[PBEsol+SOC] Pt5AlP (space group P4/mmm): plasma energy ħω_p along a = 2.6 eV, c-axis plasma frequency = 3.3 eV
[HSE06+SOC] tetragonal potassium platinum bromide K₂PtBr₄ (space group P4/mmm, No. 123), electrons: peak τ-scaled power factor σS²/τ at room temperature = 6.5 ×10¹⁰ W/(m K² s), peak τ-scaled power factor σS²/τ at 600 K = 19 ×10¹⁰ W/(m K² s), peak τ-scaled power factor σS²/τ at 900 K = 30 ×10¹⁰ W/(m K² s)
[r2SCAN meta-GGA] trigonal strontium platinum fluoride SrPtF₆ (space group P-31c, No. 163): cell volume per atom = 16 A^3/atom
[r2SCAN+U] rhombohedral strontium yttrium cobalt oxide Sr₃YCoO₆ (space group R-3c, No. 167), calculated at 300 K: 50% thermal conductivity accumulation frequency at 100 nm grain size = 96 cm-1, 90% thermal conductivity accumulation frequency at 100 nm grain size = 229 cm-1